DFT results

[B3LYP-D4/C-PCM with no outer waters] [Zr(C4H4O5)(OH)2(H2O)2]⁰(aq), distorted pentagonal bipyramidal, singlet, ligand bound by 1 alcohol OH and 2 carboxyl O, protonated at coordinated alcohol O; ligand, in any protonation state: L-malate: max. zirconium–water bond length r(Zr–Ow) = 2.357 Å